Calculated properties

Formula	System	Functional	Remark	Highest occupied orbital energy of the initial slab on the absolute vacuum scale [eV]	E_LUMO (slab, before reaction, vs. vacuum) [eV]	Slab HOMO energy vs. vacuum after reaction, with any gas-phase product removed [eV]
slab of Ge(111) whose top-layer atoms are each capped with one H	etch step (*Ge)3GeH + N2O(g) → (*Ge)2GeH-O-*Ge + N2(g) (N2O inserting O into the Ge-Ge back bond), 1.25 nm² slab model	r2SCAN+rVV10	its k-points omit Γ, so the gap may be too wide	-4.69	-3.21	-4.89